{"formula": "monoclinic InGaAlN₃", "sg": "Cm, monoclinic", "xc": "LDA", "CBM effective mass [m₀]": 0.18}
{"formula": "CoAgCu2", "sg": "P-6m2", "xc": "EAM (force field)", "average volume per atom [Å^3/atom]": 13.3}
{"formula": "monoclinic InAl₂AsBi₂", "sg": "Cm, monoclinic", "case": "(010) surface plane, 4.5 Å thick", "xc": "PBE", "conduction band minimum below the vacuum level [eV]": 3.59}
{"formula": "orthorhombic MoReS₂Te₂", "sg": "Imm2, orthorhombic", "case": "substitutional N on the S site (N_S) (next to 1 Mo and 2 Re), 12.5% N-doped", "xc": "PBE", "remark": "doubtful: the average over energy may be far from the value at the Fermi level itself, and can even change the other way", "average DOS within approximately ±0.4 eV of the Fermi level [states/eV per atom]": 0.456}
{"formula": "rhombohedral InAlS₃", "sg": "R3c, rhombohedral", "case": "substitutional Sn on the In site (Sn_In), 1/6 substitution", "xc": "PBEsol", "remark": "doubtful", "total magnetic moment per cell [μ_B]": 0.250, "highest spin moment of any atom [μ_B]": 0.047}
{"formula": "monoclinic InGa₂AlP₃Sb", "sg": "Pm, monoclinic", "xc": "PBEsol+D3", "remark": "doubtful: it includes the strain energy of another functional's geometry", "energy relative to the composition-weighted average of In₃AlP₃Sb and Ga₃AlP₃Sb in their R3m forms [meV/atom]": 17.55}
{"formula": "monoclinic YNbO₄", "sg": "P2₁, monoclinic", "case": "(100) surface plane, 5.1 Å thick", "xc": "PBE", "conduction band minimum below the vacuum level [eV]": 3.77}
{"formula": "SnHfSi2O8", "sg": "Imm2", "xc": "r2SCAN", "CBM effective mass [m₀]": 0.36}